Computed values

Crystal	Space group	Functional	Volume [Å³ per atom]
trigonal W2CoPt2Si4	P3m1, No. 156	r2SCAN	15.7
tetragonal NaBiTi2O6	P4mm, No. 99	PBEsol	12.2